With r²SCAN, we obtain for a Ga atom (bonded to 4 O at 1.81 to 1.87 Å) in amorphous InGaZnO4 of low density (5.53 g/cm³) (defect-free, quenched sample 4) (remark: such values missed their lab check; a learned potential made the glass) a nuclear quadrupole coupling constant C_Q of ⁷¹Ga of 19.2 MHz and an EFG tensor asymmetry of 0.59.